Computed values

Q: What does r²SCAN+rVV10 give for a gain peak (mostly the Si-O stretch of O bonded to Hf and Si) in the infrared difference spectrum (after less before, reacting groups only, field normal to the surface, 20 cm-1 line width) of the step O-HfCl3* + H → O-HfCl2* + HCl (earlier: HfCl4 binds at O-H and loses Cl as HCl) on SiO2(101) (α-cristobalite, 4.9 single silanols/nm²) (in-plane cell area of 1.6 nm²) (remark: such values missed their lab check in r2SCAN+rVV10; the product may have lower forms)?
A: The harmonic frequency is 1044 cm⁻¹.